Mn2InTaO6 (R3), Tl substituting for In, 1 in 4 by r²SCAN0 → computed largest eigenvalue gap in the neighborhood of the Fermi level 3.968 eV, computed energy gap between occupied and unoccupied states 3.968 eV, total magnetic moment per cell 0.000 μB, largest atomic spin magnetic moment 4.435 μB
Hg3Zn2Te5 (Cm), Cl substituting for Te (site 4 of 5), 1 in 15 by HSE → computed largest eigenvalue gap in the neighborhood of the Fermi level 0.292 eV, computed energy gap between occupied and unoccupied states 0.000 eV
TiTa8 (I4/mmm) by PET-MAD-S 1.6 (machine-learned potential) → E_f 0.01 eV per atom
In3AlN2As2 (Pm) by r²SCAN+SOC → N(E) within ~0.4 eV of EF 0.092 states/eV per atom
TiIrCo4 (F-43m), Cu substituting for Co, 1 in 16 by r²SCAN (remark: doubtful) → N(E) within ~0.4 eV of EF 0.943 states/eV per atom, spin polarization near the Fermi level -46.27 %, total magnetic moment per cell 26.02 μB, largest atomic spin magnetic moment 1.901 μB
Sr5Pb3F (Fmmm) by r²SCAN+SOC → N(E) within ~0.4 eV of EF 0.482 states/eV per atom
CuGa2PSe2 (I-4m2) by GGA-PBEsol → cell volume per atom 21.0 Å³/atom
Ti2VO4 (Fdd2) by SevenNet-l3i5 (machine-learned potential) (remark: doubtful: it relaxed to a cell whose proportions differ from the given one's by over 8%) → min. optical phonon freq. at Γ (imag. as negative) -66.62 cm-1
Al5P2As3 (C2), (100) surface, 17.7 Å film by r²SCAN → CBM depth below vacuum 4.51 eV
(110)-oriented In3As2Sb surface (Cmc21), 13.0 Å film by GGA-PBEsol → computed smallest valence-to-conduction band gap at the same k-point 0.665 eV
Mg5Rh2Pt (Pbam), Ni substituting for Pt, 1 in 4 by HSE → substitutional energy 1.73 eV
Sb2S2Te (R-3m), ultrathin sheet, 1 layer by r²SCAN+D3(BJ) → energy of cleavage 0.32 J/m^2